* Mg4Ce2PtCu in Amm2: PBEsol+SOC net magnetic moment μ 0.2 μ_B/atom
* Zn4CoIr7 in C2: GGA-PBEsol density of states within about 0.4 eV of the Fermi energy 0.956 states/eV per atom, spin polarization near EF -0.33 %, max. atomic spin moment ms 1.480 Bohr magnetons
* AuBe5-type UNi5, +1.5% biaxial strain in the (111) plane: r²SCAN+SOC E_strain 5.641 meV atom⁻¹, mean in-plane stress σ∥ (positive = tensile) 4.785 GPa
* FeNiAs in P-62m, spins parallel: r2SCAN meta-GGA (remark: doubtful) volume 13 Å³/atom